First-principles data

Crystal, Space group, Case, Method, Lowest optical phonon at the zone centre (negative if imaginary) [cm⁻¹]
PbSe2, I4/mcm, (001) in-plane biaxial strain of +1.5%, vdW-DF3-opt2, -32.90
SrAg2Se2, P-3m1, -, DFT-r2SCAN, 50.74
Nb3Zn2In, P4/mmm, -, DFT-PBEsol, 87.18
LaYAuGe, Amm2, -, DFT-HSE06, 74.30
CaAgSI, R-3m, -, r²SCAN+D3(BJ), 33.29
WPt3, Pm-3m, -, HSE03, 97.57
Cu2CdSiSe4, Pmn21, +4.5% shear strain between [100] and [001], DFT-r2SCAN, 40.72
Ag4ZnCuAl2, Cmmm, on the lattice of Pd4ZnCuAl2, DFT-HSE06, -64.97